* low-density a-InGaZnO₄ (ρ = 5.53 g/cm³), O atom (bonded to 1 In, 2 Ga and 1 Zn at 1.89 to 2.24 Å), non-defective cell, melt-quench realization 8: r²SCAN (remark: such values missed their lab check; a learned potential made the glass) C_Q (e²qQ/h) of ¹⁷O -3.27 MHz, EFG asymmetry parameter η 0.66